Calculated properties

NiGa<sub>2</sub>SnO<sub>6</sub> (R3)
functional: r2SCAN+U
conduction-band effective mass: 0.26 m₀

Ca<sub>3</sub>Si (Pnma)
functional: r²SCAN
Ca 3d projected DOS at the Fermi level (states/eV per Ca atom): 0.18
Si 3p projected DOS at the Fermi level (states/eV per Si atom): 0.13

CaSbO<sub>2</sub>Br (P2<sub>1</sub>/m)
functional: r2SCAN shifted to the HSE06 gap
refractive index at 589 nm in a direction 28° from the a axis: 1.96
refractive index along the b axis at 589 nm: 2.06
index of refraction at 589 nm for light polarized 14° from the c-axis: 2.07

Ag2Pt2O7 (Fd-3m)
functional: r²SCAN
wavelength of the dip in reflectivity: 480 nm
reflectivity at the dip wavelength: 17 %

CuMn2InSe4 (I-42m)
functional: r2SCAN+rVV10
bulk-to-shear modulus ratio: 3.30
longitudinal acoustic velocity: 4.00 km s⁻¹
transverse wave speed c<sub>T</sub>: 1.86 km s⁻¹
mean acoustic wave velocity: 2.10 km s⁻¹
Debye temperature (Θ<sub>D</sub>): 215 K
lower limit of lattice thermal conductivity: 0.51 W m-1 K-1

SiAsH (Pm)
functional: r2SCAN+rVV10
conduction-band effective mass: 0.24 m₀

YMg<sub>4</sub>Cu<sub>2</sub> (Cmmm)
functional: r²SCAN
resistivity–mean free path product along the worst axis: 12.3 ×10⁻¹⁶ Ω m²

Sr2GaAsSe5 (Cmc21)
functional: r2SCAN+rVV10
energy above the convex hull: 16 meV/atom
atomisation energy per atom: 3.91 eV atom⁻¹
density: 5.15 g cm⁻³

Ca<sub>2</sub>HgO<sub>2</sub>Cl<sub>2</sub> (C2/m)
functional: r²SCAN
conduction-band effective mass: 0.67 m₀

Pt<sub>2</sub>Sn<sub>5</sub> (R-3m)
functional: r²SCAN
bare intraband plasma frequency ħω_p: 5.08 eV
minimum unscreened plasma energy over polarizations: 4.90 eV
lowest plasmon excitation energy: 13.62 eV
plasmonic quality factor −ε<sub>1</sub>/ε<sub>2</sub> at 633 nm: 0.17
solar absorptance α<sub>s</sub> (opaque): 31 %
VLT (10 nm film): 13 %

YTaNi2Sn2 (Pmn21)
functional: r²SCAN
electron density-of-states effective mass: 1.5 m₀
N<sub>C</sub> (300 K): 4.6e+19 cm^-3
energy difference between the first and second conduction bands: 0.00 eV
hole effective mass m<sub>h</sub>*: 0.97 m₀
effective hole mass for density of states calculations: 1.6 m₀
effective density of states in the valence band at 300 K: 5.1e+19 cm^-3

Ti5Co3 (P63/mcm)
functional: r²SCAN
d<sub>NN</sub>(Ti–Ti): 2.48 Å
closest Ti–Co contact distance: 2.52 Å